Simulation summary

w-Zn0.67Mg0.33O:Be with Be at 8.33% of cation sites, cell and ions relaxed to zero stress, single Zn28Mg16Be4O48 SQS cell by GGA-PBEsol (remark: not checked against measurements) -> thickness-mode electromechanical coupling coefficient kt² 11.2 %
amorphous Si3N4 with 4.3 NH2 and 4.3 NH per nm², reaction NH2* + Si(nBu)(OH)3 → C4H11O3Si* + NH3 (Si(nBu)(OH)3 = butyltrihydroxysilane), 1.16 nm² cell by HSE06-D3(BJ)//r2SCAN+rVV10 (remark: not checked against measurements; its edge-sharing tetrahedra may be unusually reactive; one patch of a glass that a learned potential made; the slab has a lower form) -> reaction energy from the separated reactants to the adsorbed products -1.80 eV, ΔE_rxn (separated reactants → separated products) -1.41 eV, energy of desorption of the volatile product 0.40 eV
Pt8Ti in I4/mmm, (001)-oriented single crystal, current in the (001) plane at 90° to [100], completely diffuse boundary scattering at the surfaces by r2SCAN + a Boltzmann size-effect model (remark: not checked against measurements; its bulk resistivity comes from a calculation that missed its lab check) -> 295 K resistivity of a square nanowire, 5 nm × 5 nm cross-section 27.7 micro-ohm cm, 295 K resistivity of a square nanowire, 10 nm × 10 nm cross-section 20.4 micro-ohm cm, 295 K resistivity of a square nanowire, 20 nm × 20 nm cross-section 16.6 micro-ohm cm
clean Ru(0001) surface, iodoethane adsorbed, 1.01 nm² supercell by transition-state theory on optB88-vdW//r2SCAN+rVV10 (remark: not checked against measurements) -> Arrhenius E_des for intact molecular desorption at 250 °C 1.29 eV, base-10 logarithm of the rate constant for desorption of the intact molecule in s⁻¹ at 150 °C 0.9, base-10 logarithm of the rate constant for desorption of the intact molecule in s⁻¹ at 250 °C 3.9, base-10 logarithm of the rate constant for desorption of the intact molecule in s⁻¹ at 350 °C 5.9, base-10 logarithm of the rate constant for desorption of the intact molecule in s⁻¹ at 450 °C 7.3
Pnma Rh2Si(010) with a flat, clean surface, primitive surface mesh by r²SCAN -> top-layer relaxation (negative inward) -1.8 %
BaNi2P2 in I4/mmm, r2SCAN-optimized geometry by LAK + Boltzmann transport with a constant mean free path (remark: the same calculation in r2SCAN missed its lab check; so anisotropic that a polycrystal's value can lie far from the mean) -> Hall carrier density at 295 K from the absolute value of the average Hall coefficient 9.95 ×10²² cm⁻³, Hall-effect mobility at 295 K per nm of carrier mean free path 0.589 cm²/(V s)
a-GaZnO (Ga:Zn = 1:1), Ga atom (neighbours O at 1.81, 1.85, 1.93 and 1.97 Å; nearest metal Ga at 3.07 Å; 2.13 Å from the defect) at an O vacancy (charge +1; the missing O was bonded to 1 Ga and 3 Zn; nearest metals Zn at 1.9 Å, Zn at 2.0 Å, Zn at 2.1 Å, Ga at 2.1 Å and Ga at 3.2 Å) by LAK on r2SCAN geometries (remark: not checked against measurements; a learned potential made the glass; the isotropic part lacks core polarization; this form is never the stable one in HSE06) -> Ga-69 isotropic HFCC 26.8 MHz, ⁶⁹Ga hyperfine tensor principal component with the smallest absolute value 23.5 MHz, ⁶⁹Ga hyperfine principal value (intermediate in magnitude) 23.7 MHz, principal value of A(⁶⁹Ga) with the largest magnitude 33.3 MHz
single Sr adatom on free-standing graphene containing a reconstructed V2(555-777) divacancy by rev-vdW-DF2 on r2SCAN+rVV10 geometries (remark: the same calculation in r2SCAN+rVV10 missed its lab check) -> adsorption energy at the most stable site, relative to the isolated atom (positive = bound) 2.79 eV, penetration transition-state energy vs. free atom 6.68 eV, energy relative to an adatom on the pristine sheet at its deepest site -1.86 eV, energy of the penetration transition state referenced to the adatom on the pristine sheet 7.61 eV
Ta in place of one Al atom 2.2 Å below the Al/Rh-terminated RhAl(110) surface by rev-vdW-DF2 -> h_Ta above the clean-surface top atomic plane -2.07 angstrom, Ta displacement from the ideal lattice site 0.11 angstrom, closest tantalum–rhodium contact distance 2.51 angstrom, closest tantalum–aluminum contact distance 3.01 angstrom, Bader charge of the tantalum atom 1.39 e, maximum displacement of the host atoms 0.11 angstrom
N(CH3)2* + NH3* → HN(CH3)2* + NH2* on HfN(100) (Hf/N termination) by RPBE//rev-vdW-DF2 (remark: not checked against measurements; the program warned about an electronic state) -> surface reaction energy ΔE, each adsorbate in its own cell 0.22 eV
antipolar orthorhombic (Pbca) ZrO2 with Mg on 3.12% of the cation sites and compensating vacancies on 1.56% of the O sites, clamped to the polar phase's (111) plane at -2% biaxial strain, in its own lowest orientation, one quasi-random Zr31MgO63 cell by GGA-PBEsol (remark: not checked against measurements) -> shortest edge length of the pseudo-cubic unit cell 4.996 angstrom, intermediate pseudocubic lattice parameter 5.050 angstrom, maximum pseudocubic lattice parameter 5.207 angstrom
the reaction SiH4* + Cl* → SiH3* + HCl* on Si-terminated PtSi(011) (axes b < a < c) by rev-vdW-DF2 (remark: this method missed its lab check; a lower path, on which other bonds change too, may exist) -> Ea relative to separately adsorbed reactants 1.39 eV
single Ir atom on freestanding 1H-TaS2 monolayer with an S divacancy formed by removing the top and bottom S atoms of one column by r2SCAN+rVV10 on rev-vdW-DF2 geometries (remark: this method missed its lab check; noisy, as this method makes the sheet falsely magnetic) -> adsorption energy at the most stable site, relative to the isolated atom (positive = bound) 8.38 eV, penetration transition-state energy vs. free atom -6.78 eV, energy relative to an adatom on the pristine sheet at its deepest site -3.24 eV, energy of the penetration transition state referenced to the adatom on the pristine sheet -1.64 eV
wurtzite AlN with Yb on 8.33% of the cation sites, stress-free, one quasi-random Al44Yb4N48 cell, single domain by HSE (remark: not checked against measurements) -> elastic tensor component C11 364 GPa, elastic tensor component C12 142 GPa, elastic tensor component C13 118 GPa, elastic tensor component C33 325 GPa, elastic tensor component C44 112 GPa
Pca2₁ Hf0.5Zr0.5O2 with Al on 6.25% and W on 3.12% of the cation sites, fully relaxed, one Zr15Hf14Al2WO64 special quasirandom structure (SQS), single-domain, x_1 along the long axis and x_3 along P, with P referenced to fluorite by r2SCAN+rVV10 (remark: not checked against measurements; uncertain, as one strain is very soft) -> d33 piezoelectric coefficient -2.8 pm/V, d31 piezoelectric coefficient -7.2 pm/V, d32 piezoelectric coefficient -2.3 pm/V, d15 piezoelectric coefficient -6.1 pm/V, d24 piezoelectric coefficient 8.7 pm/V
polar orthorhombic (Pca21) Hf0.5Zr0.5O2 with Cd on 6.25% of the cation sites and compensating vacancies on 3.12% of the O sites, stress-free, one quasi-random Hf15Zr15Cd2O62 cell, uniform polarization reversal with the polar and spacer layers swapping roles by r²SCAN (remark: the same calculation in r2SCAN+rVV10 missed its lab check; real films switch at far lower fields) -> forward intrinsic coercive field (maximum-slope estimate from the switching path) 10.4 MV/cm, backward-switching intrinsic Ec, from the steepest gradient of the energy–polarization path 5.6 MV/cm